With r²SCAN+rVV10, we obtain for rhombohedral Nb1 S8 Ti3 (R-3m) a Vzz at the Ti nucleus of -2.43 ×10²¹ V/m², a titanium electric field gradient (EFG) asymmetry parameter of 0.45, an absolute value of the nuclear quadrupole coupling constant of titanium of 14.5 MHz, a Ti NQR frequency ν_NQR (highest line) of 3.04 MHz, a Vzz at the Nb nucleus of -4.55 ×10²¹ V/m² and a niobium electric field gradient (EFG) asymmetry parameter of 0.01.

Calculations on tetragonal Ga1 Pd3 Sr2 Zn4 (P-4m2) with r²SCAN yield a G-modulus of 18.3 GPa, an elastic modulus (E) of 50.7 GPa, a Poisson's ratio of 0.39, a crystal density of 6.90 g cm⁻³, a bulk modulus (K) of 73.2 GPa and an AU of 1.7.

With r²SCAN, we obtain for orthorhombic I5 Rb4 Tl1 (Immm) a r2SCAN band gap without spin-orbit coupling of 3.78 eV.

With r²SCAN, we obtain for orthorhombic Ga4 Pd1 Ru1 Y2 (Amm2) a DOS(EF) of 0.68 per eV per atom.